an optimally tuned hybrid with spin-orbit coupling run on AlGeSe (R-3m) finished: calculated energy band gap = 1.49 eV
DD-r2SCANH with spin-orbit coupling run on monoclinic Cs2PbSe2 (P21/c, no. 14) finished: calculated energy band gap = 2.65 eV
r2SCAN+rVV10 run on monoclinic K2SmP2S7 (C2, no. 5) (remark: 4f levels left out) finished: calculated energy band gap = 2.61 eV
HSE run on rhombohedral V6O7 (R-3, no. 148) finished: calculated energy band gap = 1.08 eV
r2SCAN+rVV10 run on tetragonal K2Sn2O3 (P42/nnm, no. 134) finished: calculated energy band gap = 1.41 eV
DD-r2SCANH with spin-orbit coupling run on monoclinic Zn3Ge5Re4O6N10 (Cm, no. 8) finished: calculated energy band gap = 2.68 eV
HSE run on monoclinic NaLi2Sr8Cu2Si4Cl5 (P2/m, no. 10) finished: calculated energy band gap = 0.32 eV
HSE run on tetragonal Zn3Al2As4 (P-42m, no. 111) finished: calculated energy band gap = 0.00 eV
r2SCAN+rVV10 run on Sc2PbB3 (P-3m1) finished: calculated energy band gap = 0.00 eV
HSE run on tetragonal K2Ba2MgHf2O5F6 (P4/nmm, no. 129) finished: calculated energy band gap = 5.21 eV
HSE run on orthorhombic RbLiBa2Th4CO3F12 (Cmme, no. 67) finished: calculated energy band gap = 4.07 eV
HSE run on hexagonal RbNbSeS (P63mc, no. 186) finished: calculated energy band gap = 1.23 eV
r²SCAN run on cubic Fe2RuRh (Fm-3m, no. 225) finished: calculated energy band gap = 0.00 eV
r²SCAN run on LaPd6Ag (P4/mmm) finished: calculated energy band gap = 0.00 eV
HSE run on triclinic Hf2Si2Te3S4 (P-1, no. 2) finished: calculated energy band gap = 0.59 eV
HSE run on triclinic LiSc7Al(NH)(NH2)3F20 (P1, no. 1) finished: calculated energy band gap = 4.73 eV